First-principles data

## VSO4 (Cmcm)
DFT (r2SCAN) results
ρ$_{calc}$: 3.56 g/cm^3
energy above the convex hull of competing phases: 138 meV per atom
E$_{coh}$ per atom: 4.97 eV/atom

## YTc2 (C2/c)
DFT (r2SCAN) results
elastic shear modulus: 22 GPa
elastic modulus: 63 GPa

## AlInMnS$_{4}$ (I$\bar{4}$)
HSE06, on the structure from r2SCAN, of the electrons alone, at long wavelengths results
n$_{max}$ − n$_{min}$: 0.021
refractive index: 2.208

## ZnGa2SnP4 (I-4)
evGW0 results
calculated VBM–CBM gap: 1.99 eV

## Rh$_{2}$Se$_{4}$Zn (Fd$\bar{3}$m), temperature: 300
DFT (r2SCAN) results
c-axis lattice thermal conductivity at 300 K from the Boltzmann transport equation with r2SCAN: 14.00 W/m-K

## Pt4Zn2Ga (Immm)
optB86b-vdW results
heat of formation: -0.47 eV/atom

## Au$_{2}$SbTl (P$\bar{6}$m2), spin-orbit: if heavy
Eliashberg theory (on r2SCAN's linear response, with PBEsol's spin-orbit correction) results
isotropic Migdal–Eliashberg critical temperature: 1.4 K
anisotropic Migdal–Eliashberg critical temperature T$_{c}$ (r²SCAN, SOC-corrected where applicable): 1.5 K
dimensionless e-ph coupling constant: 0.66
r2SCAN logarithmically averaged phonon energy ħω_log, with the spin-orbit coupling correction if any: 6.0 meV
Sommerfeld coefficient γ (r2SCAN, SOC-corrected where applicable): 6.01 mJ/(mol K²)
defect-free London length λ$_{L}$ calculated with r2SCAN, including the spin-orbit correction if any: 42 nm

## B$_{8}$ScV$_{3}$ (P6/mmm), (0001) face
DFT (r2SCAN) results
γ$_{surf}$: 3.40 J/m²

## CsH$_{3}$Pd (Immm)
DD-r2SCANH with spin-orbit coupling results
calculated VBM–CBM gap: 4.30 eV

## AlBeInS$_{4}$ (I$\bar{4}$)
DFT (r2SCAN) results
compression modulus: 55 GPa

## α-bismuth sesquioxide (P2$_{1}$/c)
r2SCAN+rVV10 results
magnetization M: 0.00 μ_B/atom

## AgMg$_{2}$PdSbSn (Pmm2)
r2SCAN+rVV10, for the best-conducting or the mean polarisation results
energy of the lowest-lying plasmon mode for the most conducting or the mean polarization: 2.11 eV